ordered Hf0.5Zr0.5O2 in Pc, Ta_{Hf}, polar orthorhombic phase, Hf and Zr in alternate (001) planes, charge -1, spin 1, about C1 symmetry, nucleus: Zr with 7 O at 2.05 to 2.33 Å, 3.36 Å from the atom with the most spin by PBEsol on HSE06 geometries (remark: not checked against measurements) → C_Q(⁹¹Zr) 18.2 MHz